1. body-centered cubic Ta: DFT-r2SCAN D(E) averaged from about 0.2 eV below to about 0.2 eV above EF 1.225 states/eV per atom, average Fermi velocity 6.350 10⁵ m/s
2. K3NaTeSO8 (P3m1): MACE-MPA-0 (machine-learned potential) formation energy per atom -1.76 eV atom⁻¹
3. hafnium zirconium niobium nitride Hf₃ZrNb₄N₈ (P6̄m2): PET-MAD-S 1.6 (machine-learned potential) average volume per atom 11.1 Å³ per atom
4. ScSi₂TaO₈ (I4̄m2): DFT-PBE GH 105.2 GPa, Young's modulus (Voigt–Reuss–Hill average) 271.5 GPa, C11 390.9 GPa, C12 69.56 GPa
5. GaInNSb (Cm), 2D sheet, 2 layers thick: DFT-PBEsol D(E) averaged from about 0.2 eV below to about 0.2 eV above EF 0.258 states/eV per atom
6. BiNa₂SbO₄ (C2): DFT (LDA) (remark: doubtful: it includes the strain energy of another functional's geometry) NaBiO₂–NaSbO₂ mixing energy (C2/c endmembers as reference) -2.465 meV atom⁻¹
7. zinc mercury sulfide ZnHg₃S₄ (P4̄3m): DFT-PBEsol average volume per atom 23.8 Å³ per atom
8. sodium nickel oxide Na₂NiO₂ (C2/m), gallium on the nickel site, 1/7 substitution: r2SCAN+rVV10 net spin magnetization integrated over the cell 1 Bohr magnetons, maximum spin magnetic moment on a single atom 0.511 Bohr magnetons
9. rutile GeO₂ (P4₂/mnm), gallium on the germanium site, 1/8 substitution: DFT (LDA) (remark: doubtful: it includes the strain energy of another functional's geometry) ΔE_sub 0.91 eV
10. MnP-type FeP(100) surface (Pnma), d_slab = 7.6 Å: DFT-r2SCAN (remark: not the ground state; doubtful) work function φ 5.08 eV
11. hexagonal Li₃Sb(0001) surface (P6₃/mmc), d_slab = 12.5 Å: PW91 (remark: doubtful: it includes the strain energy of another functional's geometry) surface energy per unit area 0.36 J/m^2
12. magnesium cadmium mercury telluride MgCd₂Hg₃Te₆ (P3m1): PET-MAD-S 1.6 (machine-learned potential) C44 7.98 GPa, ν_VRH 0.385